{"formula": "MgZnGeSe4", "sg": "I-4", "xc": "r²SCAN+rVV10", "magnetic moment [μB/atom]": 0.00}
{"formula": "NaCoTiO4", "sg": "P-6", "xc": "HSE06", "calculated direct band gap [eV]": 3.44}